DFT results

1. Ag at the Rh Σ3 (111)[11̄0] symmetric tilt GB (fcc), substituting for Rh in the grain-boundary plane, one solute per 0.75 nm² of GB area: DFT (r2SCAN) (remark: this method missed its lab check) dopant or impurity segregation energy, bulk Rh substitutional site as zero (negative if trapped) -0.09 eV